| crystal | space group | system | lab value | method | remark | calculated band gap [eV] |
|---|---|---|---|---|---|---|
| alpha-quartz GeO2 | P3_121 | - | band gap 6.6 eV (hexagonal, quartz type) | r2SCAN+rVV10 | - | 3.98 |
| B2 LuAu | - | biaxially strained by -3% in the (111) plane, cell otherwise fixed | unstrained LuAu (CsCl type, Pm-3m): band gap 0 eV (a metal, no gap) | revPBE+D3(BJ)+SOC | - | 0.00 |
| GaAlSb2 | R3m | -2.25% uniaxial strain parallel to [0001] | - | PBEsol | doubtful: the gap is so narrow that the bands may be crossed or inverted | 0.07 |
| BaPbHf2O6 | P4/mmm | under biaxial strain of -2% in the (001) plane | - | PBE0@PBE | - | 5.55 |
| ZrSi3O8 | R3m | on the lattice of GeSi3O8 | - | r2SCAN | - | 5.06 |
| β-Si3N4 | - | +1% [0001] uniaxial strain, lateral dimensions fixed | unstrained Si3N4 (amorphous): band gap 5.0 eV (stoichiometric) | r2SCAN | - | 4.77 |
| ZrTaNb2N4 | Pmm2 | biaxially strained by -3% in the (001) plane, cell otherwise fixed | - | PBE | - | 0.00 |
| CoPd | P-6m2 | - | Pd0.5Co0.5 (alloy): band gap 0 eV (metallic, no gap) | PBE+D2 | - | 0.00 |
| In4PAs2Sb | R3m | +3% biaxial strain in the (0001) plane, other dimensions held | - | PBEsol | - | 0.00 |
| KLaHfTiO6 | F-43m | at 12 GPa | - | HSE06 | - | 4.04 |
| MgCd2ZnO4 | P3m1 | -4.5% biaxial strain in the (0001) plane, other dimensions held | - | HSEsol | - | 1.21 |
| In2NAs | R3m | -1% uniaxial strain parallel to [0001] | - | r2SCAN | - | 0.00 |